Simulation summary

HSE06 run on orthorhombic intermetallic BaMgAg2Zn (Imm2) finished: E_form = -0.18 eV/atom
SevenNet-0 (machine-learned potential) run on rhombohedral Ba3Sc4O9 (barium scandium oxide) (R-3m) finished: E_form = -3.27 eV/atom
OFR2 run on BaO4 (C2/c) finished: E_form = -1.18 eV/atom
PET-MAD-S 1.6 (machine-learned potential) run on tetragonal intermetallic Au3Cu (I4/mmm) finished: E_form = -0.01 eV/atom; vs experiment: Au3Cu (phase not stated): formation enthalpy -16.1 kJ/mol (298 K)